formula	theory	remark	n(1550 nm)
a-Ge43Se57	r²SCAN with HSE06's shift	a learned potential made the glass	3.022
a-Ge35S65	r²SCAN with HSE06's shift	a learned potential made the glass	2.127
a-Ge7S7Sb30Se56	r²SCAN with HSE06's shift	a learned potential made the glass	3.075
a-As8Se92	r²SCAN with HSE06's shift	a learned potential made the glass	2.651
a-As15Ge14Se66Te5	r²SCAN with HSE06's shift	a learned potential made the glass	2.636
a-Sb56Te44	r²SCAN with HSE06's shift	a learned potential made the glass	5.724
amorphous Ge31S38Te31	r²SCAN with HSE06's shift	a learned potential made the glass	2.981
a-As29Se55Te16	r²SCAN with HSE06's shift	a learned potential made the glass	3.160